{"compound": "Zr3C2Te", "space_group": "P-3m1", "method": "r²SCAN", "crystallographic density D_x [g/cm^3]": 7.10, "energy relative to the most stable decomposition products [meV/atom]": 55, "atomisation energy per atom [eV/atom]": 6.74, "DOS at E_F [per eV per atom]": 0.31}